First-principles data

* a-In-Ga-O (cation ratio In:Ga = 1:5), Ga atom (bonded to 4 O; 3.71 Å from the defect) (the higher in shift of 2 such) at interstitial H (charge +1; as a hydroxyl; nearest metals Ga at 2.5 Å, Ga at 2.6 Å, In at 2.8 Å, Ga at 2.8 Å and In at 2.9 Å): r2SCAN (remark: not checked against measurements; a learned potential made the glass; without the cell's charged background, about 0.2 eV higher per unit of positive charge; with the core hole its sign may differ) initial-state gallium 1s core-electron binding energy minus its mean value in the film without defects 0.41 eV, initial-state Ga 1s core-level binding energy shift relative to the same atom in the defect-free structure 0.03 eV